DFT results

1. CaFe5O7 (001) surface [Cmcm], terminated by O over Fe, from the bulk band edges: HSE06 hybrid DFT electron affinity 3.53 eV
2. NaSm3SiS7 (11-20) surface [P6_3], terminated by a half-occupied layer of Na2Si2S2 over 2 S, from the bulk band edges: HSE06 hybrid DFT (remark: 4f levels left out) electron affinity 3.30 eV
3. Y4GeO8 [Pnma], (110) surface, ending in O over YO, O and 2 O, from the bulk band edges: r2SCAN meta-GGA electron affinity 2.21 eV
4. Ag3MgF6 [P21/c], (010) surface, ending in half a plane of F over half a plane of F, Ag, F, AgMg, F, Ag, 2 F, 2 F and Ag, from the bulk band edges: HSE06 hybrid DFT electron affinity 6.19 eV
5. defect chalcopyrite ZnGa2Se4 (100) surface [I-4], terminated by a half-occupied layer of Se over ZnGa2, from the bulk band edges: HSE06 hybrid DFT electron affinity 4.48 eV
6. cubic perovskite KMnF3 (210) surface [Pm-3m], terminated by a half-occupied layer of KF over MnF2, from the bulk band edges: r²SCAN+U electron affinity 0.57 eV
7. Cu3(AsO4)2 (001) surface [P-1], terminated by 2 O over Cu, from the bulk band edges: r2SCAN meta-GGA electron affinity 5.56 eV
8. InAl2As3 (101) surface [Cc], terminated by As over InAl2As, from the bulk band edges: HSE06 hybrid DFT electron affinity 3.54 eV
9. Ba2BiIrO6 [P-1], (100) surface, ending in half a plane of Bi over O, from the bulk band edges: r2SCAN meta-GGA electron affinity 2.88 eV
10. MgB2O4 [C2/c], (100) surface, ending in B over 2 O, from the bulk band edges: r2SCAN meta-GGA electron affinity -0.58 eV
11. Sc2Se2S (10-1) surface [C2/m], terminated by Sc2Se2S over Sc2Se2S, from the bulk band edges: HSE06 hybrid DFT electron affinity 4.28 eV
12. C14H28Cu2O20 (010) surface [P-1], terminated by H (out of HO) over H, H (out of H2O), HO (out of H2O), O (out of HO) and H, from the bulk band edges: HSE06 hybrid DFT electron affinity 2.70 eV